DFT results

When indium(III) arsenide in F-43m (fully relaxed (001)[110] shear deformation) is calculated with DFT-r2SCAN, the interatomic distance of the most elongated In-As neighbor pair at 0% applied shear strain is 2.646 Å, the interatomic distance of the most elongated In-As neighbor pair at 1.4% applied shear strain is 2.652 Å, the interatomic distance of the most elongated In-As neighbor pair at 3.5% applied shear strain is 2.662 Å, the interatomic distance of the most elongated In-As neighbor pair at 7% applied shear strain is 2.679 Å, the interatomic distance of the most elongated In-As neighbor pair at 10.5% applied shear strain is 2.698 Å and the interatomic distance of the most elongated In-As neighbor pair at 14% applied shear strain is 2.720 Å. When the reaction Al-N-H* + AlMe3 → Al-N-AlMe2* + CH4 (next cycle's ligand exchange; following N-H* + AlMe3 → N-AlMe2* + CH4 and then N-AlMe2* + NH3 → N-AlMe(NH2)* + CH4 and then N-AlMe(NH2)* + NH3 → N-Al(NH2)2* + CH4; the grafted Al is bonded to one N and two NH2 of the surface) on β-Si3N4(0001) with 6.0 NH2 and 6.0 NH per nm² (1.50 nm² cell) is calculated with HSE06-D3(BJ)//r2SCAN+rVV10 (remark: not checked against measurements; other bonds change too), the energy of the separated products relative to the separated reactants is -2.38 eV, the net energy change for adsorption plus surface reaction, starting from separated reactants and excluding product desorption is -2.59 eV and the energy cost of releasing the product molecule from the surface into the gas phase is 0.21 eV. We ran DD-PBE0 on HSE06 geometries on a rhenium dopant on an aluminum site in sapphire (aluminum oxide) (charge +2, spin 1, about C1 symmetry, nucleus: O with 1 Re at 1.90 Å and 3 Al at 1.90 to 2.11 Å, 1.9 Å from the atom with the most spin) (remark: the sign means little, as η is near 1) and found that its ¹⁷O NQCC is 3.08 MHz. When Ni on Si's site in zinc-blende SiGe in F-43m (an ordered alloy, charge -1, spin 1/2, about Cs symmetry, nucleus: Si with 4 Ge at 2.40 to 2.42 Å, 3.74 Å from the atom with the most spin, mean of 2 alike) is calculated with DD-PBE0 on HSE06 geometries (remark: not the lowest state that a search found; not HSE06's ground state), the atomic spin population (Voronoi partitioning) is 0.017 electrons. We ran r2SCAN+rVV10 on one Cr adatom at the A step of Ir(111), the step with a square microfacet and found that its E(step foot) − E(terrace) is -1.198 eV. When a free-standing (001) slab of polar orthorhombic (Pca21) ZrO2 with 6 cation layers (c-axis polarization, 1×2 surface periodicity, positive face gaining and negative face losing 1 O²⁻ per 53 Å²) is calculated with HSE06 on r2SCAN+rVV10 geometries (remark: not checked against measurements; it may have no barrier to the lower form; rough, as the bare film leaves this phase; only metastable), the formation energy per surface charge pair, referenced to the bare film (negative values are favorable) is 2.891 eV. We ran r2SCAN ΔSCF on r2SCAN+rVV10 geometries on a Hf atom (bonded to 4 N, and to 2 O of the surface) of intact adsorbed Hf(NMe2)4 on clean (001)-oriented monoclinic HfO2 surface (coverage = 0.95/nm2) (remark: not checked against measurements; the surface is metastable, as it has a lower form; partly dissociated, with a bond stretched by over 18%; includes a rearrangement of the slab; less sure for a transition metal in a compound) and found that its BE(Hf 4f7/2) − BE(Hf 4f7/2, Hf bonded to 4 N in gaseous Hf(NMe2)4) is 0.85 eV, its Hf 4f7/2 core-level shift, initial-state term, relative to Hf with 4 N neighbors in gaseous Hf[N(CH3)2]4 is 1.81 eV and its ΔE_FS, final-state Hf 4f7/2 shift relative to Hf with 4 N neighbors in free Hf[N(CH3)2]4 is -0.96 eV. When the etch step (*Si)Si(OH)3 + H2O(g) → *SiH + Si(OH)4(g) (H2O breaking the last Si-Si back bond; once the site has reacted with 2 H2O) on Si(110):H (1 H per top Si) (A_cell = 1.25 nm²) is calculated with RPBE//r2SCAN+rVV10 (remark: r2SCAN+rVV10 missed its lab check on barriers), the energy barrier from the adsorbed reactants to the transition state is 1.25 eV and the energy of the transition state with respect to the infinitely separated reactants is 1.07 eV. We ran BEEF-vdW on rev-vdW-DF2 geometries on an ordered monolayer of the thiol C6H5F9S (R-SH → RS* + H*, R = 1H,1H,2H,2H-perfluorohexyl, H* on a surface anion) on bare anatase TiO2(101) slab (remark: not checked against measurements; a small difference, which magnifies errors; at one density or more, protons moved, so the layer isn't quite the equation's product) and found that its reaction energy per additional molecule as coverage goes from 2.07 to 2.58 nm⁻² (negative if favourable) is -1.2 eV and its reaction energy per additional molecule as coverage goes from 2.58 to 3.45 nm⁻² (negative if favourable) is -1.0 eV. When an O atom (bonded to 3 Ga; 2.62 Å from the defect) at an O vacancy holding one H (charge -1; as H on metal; the missing O was bonded to 2 Ga and 1 Zn; nearest metals Zn at 1.8 Å, Ga at 1.8 Å, Ga at 2.4 Å, Ga at 3.0 Å and Ga at 3.2 Å) in amorphous Ga-Zn mixed oxide with a molar Ga-to-Zn ratio of 2:1 is calculated with DFT-r2SCAN (remark: such values missed their lab check; a learned potential made the glass; it may ionize in a larger cell; metals trap two of the electrons), the C_Q(¹⁷O) is 5.30 MHz and the quadrupolar asymmetry parameter η_Q is 0.44. When the reaction Mo(NH2)I4* → MoI4* + NH2* on Mo/N-terminated β-Mo2N(001) is calculated with r2SCAN+rVV10//rev-vdW-DF2 (remark: the same calculation in rev-vdW-DF2 missed its lab check; close to its periodic image, so may depend on the cell's size; only an estimate, as no saddle converged; a reactant or product has no intact minimum; further bonds break past the saddle), the energy barrier for the surface reaction from the adsorbed initial state is 0.73 eV. When the band of the rock of CH3 bonded to Si (mixed with the antisymmetric Si-C stretch of CH3 bonded to Si; the 3rd highest in wavenumber of 3 such; 2 modes per cell) at the reacting site before the step O-SiMe3* + SiCl4 → O-SiCl3* + SiMe3Cl (earlier: SiMe3(NMe2) binds at O-H and loses NMe2 as HNMe2) on (101)-oriented alpha-cristobalite SiO2 with 4.9 Q3 Si-OH surface sites per nm² (1.6 nm² per periodic cell) is calculated with DFT-PBEsol (remark: not checked against measurements; less sure, as it couples to atoms that were held), the IR intensity per cell with the field normal to the surface is 0.1 km/mol. When a C atom (bonded to 3 H and C; one of 6 alike) of intact adsorbed W(NtBu)2(NMe2)2 on Cu(111) (clean surface) (coverage = 0.67/nm2) is calculated with RPBE ΔSCF on r2SCAN+rVV10 geometries (remark: its lab check passed, but had no case like this; the hole is probably overscreened in this small cell; a charge-transfer final state, so the main line may lie higher), the C 1s binding energy (referenced to the Fermi level, calibrated to one measured line) is 285.27 eV. We ran r2SCAN+rVV10 on a tungsten dopant on a germanium site in Ge4Se3S in P-1 (ordered alloy, Wyckoff position 2i with 1 S and 2 Se neighbors at an average distance of 2.53 Å) (remark: the spin is unsure) and found that its W site-projected magnetic moment inside the PAW augmentation sphere, defect charge -1 is 0.87 μ_B. When C on O's site in MgO in Fm-3m (net spin 2 μB at charge 0 and 1 μB at charge -1) is calculated with DFT-r2SCAN (remark: such energies were too low in their lab check), the vertical PL energy, conduction band electron captured by the defect at q = 0 is 1.49 eV, the vertical optical ionization energy, electron to the conduction band, initial charge state -1 is 3.81 eV, the E_em for hole capture at q = -1 (vertical, if radiative) is 1.88 eV and the vertical absorption energy for exciting a valence band electron to the defect at charge 0 is 4.20 eV. When the adsorbed product of the step Si2Cl6 → SiCl3* + SiCl3* (SiCl3 = trichlorosilyl) on Ru(0001) surface with a 1/4 ML p(2×2) oxygen adlayer in hcp hollow sites (coverage = 0.99/nm2) is calculated with r2SCAN on r2SCAN+rVV10 geometries (remark: the product may have lower forms), the work function of the adsorbate-covered surface is 4.89 eV.